With r2SCAN, we obtain for Ba₂PbWO₆ in C2/m a m_e* of 0.69 m_0.
Calculations on CaMo3O(PO4)3 in P21/m with r2SCAN+U yield a m_e* along a of 0.47 m_0 and a m_e* along b of 3.5 m_0.
Calculations on C₄H₆N₄O₂ in Cmcm with r2SCAN+rVV10 yield an O-site V_zz of 11.7 ×10²¹ V/m², a η_Q(O) of 0.88, an absolute value of the nuclear quadrupole coupling constant of oxygen of 7.21 MHz, a highest zero-field quadrupole resonance frequency of the O nuclei of 1.95 MHz, a N-site V_zz of -9.10 ×10²¹ V/m² and a η_Q(N) of 0.29.
With r2SCAN, we obtain for ScV4Ru5 in P4/mmm a V–Ru nearest-neighbor distance of 2.55 angstrom and a Sc–Ru nearest-neighbor distance of 2.76 angstrom.